{"compound": "thermal ALD of NiSi on Ni/Si-terminated NiSi(010) (axes b < a < c) from NiCp2, then SiCl4, then H2", "system": "doses: 10 Pa for 2 s then 100 Pa for 10 s then 100 Pa for 10 s, with 5 s purges", "method": "a mean-field microkinetic model on optB88-vdW//rev-vdW-DF2 (worse than guessing on published processes)", "remark": "this model missed its lab check; growth from the precursor alone may be false; the model has no sink for the precursor's carbon, so any that stays limits growth; saturation is unsure, as dense layers rebuild the surface; no growth of NiSi; that may be false, as this functional puts deposition too far uphill; not yet steady", "net Ni atom uptake per ALD cycle at 100 °C [atoms/nm²]": 0.038, "net Si atom uptake per ALD cycle at 100 °C [atoms/nm²]": 0.0069}
{"compound": "nickel thermal ALD on the Ni(111) surface by alternating Ni(CO)4 and N2O pulses", "system": "doses: 10 Pa for 2 s then 100 Pa for 10 s, with 5 s purges", "method": "a mean-field microkinetic model on rev-vdW-DF2 (worse than guessing on published processes)", "remark": "this model missed its lab check; may miss an oxide, with no Hubbard U; the model has no sink for the precursor's carbon, so any that stays limits growth; unlimited, CVD-like growth from an endless supply of gas, with solid C favoured", "net Ni atom uptake per ALD cycle at 300 °C [atoms/nm²]": 120000, "net Ni atom uptake per ALD cycle at 400 °C [atoms/nm²]": 160000}
{"compound": "NiSi2 ALD (thermal, substrate: Si-terminated NiSi2(111), pulse 1: Ni(N,N'-dimethylacetamidinate)2, pulse 2: SiH3CH3)", "system": "doses: 10 Pa for 2 s then 100 Pa for 10 s, with 5 s purges, Me-amd: N,N'-dimethylacetamidinate", "method": "a mean-field microkinetic model on rev-vdW-DF2 (worse than guessing on published processes)", "remark": "this model missed its lab check; growth from the precursor alone may be false; the precursor already loosens a ligand as it lands; the model has no sink for the precursor's carbon, so any that stays limits growth; saturation is unsure, as dense layers rebuild the surface; self-limited growth, off the film's composition, with solid C favoured; the amount may depend on the film's assumed reach", "net Ni atom uptake per ALD cycle at 400 °C [atoms/nm²]": 24, "net Si atom uptake per ALD cycle at 400 °C [atoms/nm²]": 17}